First-principles data

CrSrBaO$_4$(100) slab in P2$_1$/m, slab thickness = 11.1 Å
functional: hybrid DFT (HSE06)
mean nearest-neighbour distance: 1.959 angstrom
distance between the top and bottom atomic planes of the slab: 10.20 angstrom
closest atom–atom distance: 1.730 angstrom

TiIrO4, (110) film, about 9 Å thick ({100} on the underlying tetragonal axes), with Se for the outermost O
functional: rev-vdW-DF2
mean density of states in a window of roughly ±0.2 eV centred on E$_F$: 0.490 states/eV per atom